Calculated properties

| formula | symmetry | theory | result |
|---|---|---|---|
| Ca2Rh12Sb7(11-20) surface | P-6 | DFT (r2SCAN) | surface energy γ 1.40 J m-2 |
| mullite-type Bi2Ga4O9(010) surface | - | DFT (r2SCAN) | IP 5.95 eV |
| SnTaO3(001) surface | C2 | DFT (r2SCAN) | workfunction 3.66 eV |
| TbCuOSe | P4/nmm | DFT (r2SCAN) | mass density 8.02 g/cm^3; energy above the lowest-energy combination of other phases 6 meV per atom |